DFT results

monoclinic HfO2 [P2_1/c, no. 14], Ni_i center, in its lowest form at each charge
functional: DFT (r2SCAN)
remark: the supercell may bias an open shell's anisotropy; not checked against measurements
minimum principal component of the elastic dipole tensor, charge state +1, Fermi level at the valence band maximum (positive for expansion): 2.7 eV
elastic dipole tensor, middle principal component, q = +1, EF at VBM, positive if the defect expands the lattice: 8.4 eV
highest elastic dipole principal value for the defect with charge +1, Fermi level at the top of the valence band (expansion positive): 11.2 eV

BN [F-43m, no. 216], Si_i center, in the lowest form on its migration path
functional: DFT-PBEsol
remark: a rival form or path lies close; not checked against measurements
minimum principal component of the elastic dipole tensor, charge state +2, Fermi level at the valence band maximum (positive for expansion): 35.2 eV
elastic dipole tensor, middle principal component, q = +2, EF at VBM, positive if the defect expands the lattice: 36.4 eV
highest elastic dipole principal value for the defect with charge +2, Fermi level at the top of the valence band (expansion positive): 60.9 eV

HfZrO4 [Pc, no. 7], Y_Hf–Va_O complex, an ordered alloy, in its lowest form at each charge
functional: DFT (r2SCAN)
remark: not checked against measurements
minimum principal component of the elastic dipole tensor, charge state +1, Fermi level at the valence band maximum (positive for expansion): 4.6 eV
elastic dipole tensor, middle principal component, q = +1, EF at VBM, positive if the defect expands the lattice: 7.3 eV
highest elastic dipole principal value for the defect with charge +1, Fermi level at the top of the valence band (expansion positive): 10.8 eV

wurtzite AlN [P6_3mc, no. 186], Mg_Al–Ti_Al complex, in its lowest form at each charge
functional: DD-r2SCAN
remark: not checked against measurements
lowest eigenvalue of the elastic dipole tensor in charge state 0 (positive for lattice expansion): 6.4 eV
P2 (q = 0), elastic dipole tensor eigenvalue with P1 ≤ P2 ≤ P3 (positive for expansion): 11.9 eV
largest eigenvalue of the defect force-dipole tensor at charge 0 (positive when the defect expands the lattice): 11.9 eV

4H-SiC, As_Si–Mg_Si complex, in its lowest form at each charge
functional: DFT (r2SCAN)
remark: not checked against measurements
minimum principal component of the elastic dipole tensor, charge state -1, Fermi level at the valence band maximum (positive for expansion): 12.5 eV
elastic dipole tensor, middle principal component, q = -1, EF at VBM, positive if the defect expands the lattice: 13.0 eV
highest elastic dipole principal value for the defect with charge -1, Fermi level at the top of the valence band (expansion positive): 15.0 eV

α-Al2O3 [R-3c], C on O's site next to Y on Al's site, in its lowest form at each charge
functional: DD-r2SCAN
remark: the supercell may bias an open shell's anisotropy; not checked against measurements
minimum principal component of the elastic dipole tensor, charge state -1, Fermi level at the valence band maximum (positive for expansion): 21.4 eV
elastic dipole tensor, middle principal component, q = -1, EF at VBM, positive if the defect expands the lattice: 40.0 eV
highest elastic dipole principal value for the defect with charge -1, Fermi level at the top of the valence band (expansion positive): 43.5 eV

rutile GeO2 [P42/mnm], Ta on Ge's site, in its lowest form at each charge
functional: DD-r2SCAN
remark: not checked against measurements
minimum principal component of the elastic dipole tensor, charge state +1, Fermi level at the valence band maximum (positive for expansion): 11.5 eV
elastic dipole tensor, middle principal component, q = +1, EF at VBM, positive if the defect expands the lattice: 12.5 eV
highest elastic dipole principal value for the defect with charge +1, Fermi level at the top of the valence band (expansion positive): 17.0 eV

rutile SnO2 [P42/mnm], interstitial vanadium (V, which isn't a vacancy), in the lowest form on its migration path
functional: hybrid DFT (HSE06)
remark: the supercell may bias an open shell's anisotropy; not checked against measurements
minimum principal component of the elastic dipole tensor, charge state +4, Fermi level at the valence band maximum (positive for expansion): 11.3 eV
elastic dipole tensor, middle principal component, q = +4, EF at VBM, positive if the defect expands the lattice: 11.4 eV
highest elastic dipole principal value for the defect with charge +4, Fermi level at the top of the valence band (expansion positive): 21.0 eV

wurtzite GaN [P6_3mc, no. 186], Sc_Ga–H_i complex, in its lowest form at each charge
functional: hybrid DFT (HSE06)
remark: not checked against measurements
minimum principal component of the elastic dipole tensor, charge state +1, Fermi level at the valence band maximum (positive for expansion): 7.7 eV
elastic dipole tensor, middle principal component, q = +1, EF at VBM, positive if the defect expands the lattice: 10.9 eV
highest elastic dipole principal value for the defect with charge +1, Fermi level at the top of the valence band (expansion positive): 13.4 eV

ZrSiO4 [I4_1/amd, no. 141], Hf_i center, in the lowest form on its migration path
functional: DFT-PBEsol
remark: not checked against measurements
minimum principal component of the elastic dipole tensor, charge state +4, Fermi level at the valence band maximum (positive for expansion): 14.3 eV
elastic dipole tensor, middle principal component, q = +4, EF at VBM, positive if the defect expands the lattice: 25.7 eV
highest elastic dipole principal value for the defect with charge +4, Fermi level at the top of the valence band (expansion positive): 35.2 eV

HfSiO4 [I4_1/amd, no. 141], La_Hf–H_i complex, in its lowest form at each charge
functional: hybrid DFT (HSE06)
remark: the supercell may bias an open shell's anisotropy; not checked against measurements
minimum principal component of the elastic dipole tensor, charge state +1, Fermi level at the valence band maximum (positive for expansion): 22.6 eV
elastic dipole tensor, middle principal component, q = +1, EF at VBM, positive if the defect expands the lattice: 28.8 eV
highest elastic dipole principal value for the defect with charge +1, Fermi level at the top of the valence band (expansion positive): 33.1 eV

alpha-quartz SiO2, Al_Si–F_O complex, in its lowest form at each charge
functional: hybrid DFT (HSE06)
remark: the pair may not be bound; not checked against measurements
minimum principal component of the elastic dipole tensor, charge state -2, Fermi level at the valence band maximum (positive for expansion): -3.1 eV
elastic dipole tensor, middle principal component, q = -2, EF at VBM, positive if the defect expands the lattice: 3.3 eV
highest elastic dipole principal value for the defect with charge -2, Fermi level at the top of the valence band (expansion positive): 7.3 eV

B1 MgO, Ga_Mg–Na_Mg complex, in its lowest form at each charge
functional: DD-r2SCAN
remark: not checked against measurements
lowest eigenvalue of the elastic dipole tensor in charge state 0 (positive for lattice expansion): 2.5 eV
P2 (q = 0), elastic dipole tensor eigenvalue with P1 ≤ P2 ≤ P3 (positive for expansion): 3.7 eV
largest eigenvalue of the defect force-dipole tensor at charge 0 (positive when the defect expands the lattice): 3.9 eV

diamond-cubic Ge [Fd-3m], Bi on Ge's site next to Bi on Ge's site, in its lowest form at each charge
functional: DD-r2SCAN
remark: the pair may not be bound
minimum principal component of the elastic dipole tensor, charge state +2, Fermi level at the valence band maximum (positive for expansion): 15.4 eV
elastic dipole tensor, middle principal component, q = +2, EF at VBM, positive if the defect expands the lattice: 17.2 eV
highest elastic dipole principal value for the defect with charge +2, Fermi level at the top of the valence band (expansion positive): 17.2 eV

zincite (ZnO), Cu_Zn–Ga_Zn complex, in its lowest form at each charge
functional: DD-r2SCAN
remark: not checked against measurements
minimum principal component of the elastic dipole tensor, charge state +1, Fermi level at the valence band maximum (positive for expansion): -1.1 eV
elastic dipole tensor, middle principal component, q = +1, EF at VBM, positive if the defect expands the lattice: 1.2 eV
highest elastic dipole principal value for the defect with charge +1, Fermi level at the top of the valence band (expansion positive): 2.3 eV

zinc blende GaAs, Si_As–Si_As complex, in its lowest form at each charge
functional: DD-r2SCAN
lowest eigenvalue of the elastic dipole tensor in charge state 0 (positive for lattice expansion): -9.6 eV
P2 (q = 0), elastic dipole tensor eigenvalue with P1 ≤ P2 ≤ P3 (positive for expansion): 2.7 eV
largest eigenvalue of the defect force-dipole tensor at charge 0 (positive when the defect expands the lattice): 4.4 eV